SrH2 [Fm-3m]
functional: GGA-PBE
enthalpy of formation: -0.52 eV per atom
lab value: SrH2 (distorted PbCl2 type, Pnma): formation enthalpy -42.3 kcal/mol

Ag2Sn3 [P-3m1], -2% axial strain in the [11-20] direction
functional: GGA-PBE
electronic DOS in a window of about ±0.2 eV centered on the Fermi energy: 0.446 states/eV per atom
stress along the uniaxial loading direction (positive for tension): -0.506 GPa

BiLaO3 [R3c], at 5 GPa
functional: r²SCAN+rVV10
modulus of rigidity (Hill average): 22.40 GPa
aggregate Young's modulus Y (VRH): 62.77 GPa
elastic stiffness coefficient c11: 184.2 GPa
elastic stiffness coefficient c12: 150.9 GPa
elastic stiffness coefficient c13: 58.81 GPa

La2Ru3Fe3Si4 [P2/m]
functional: GGA-PBEsol
atomic volume: 15.3 Å³/atom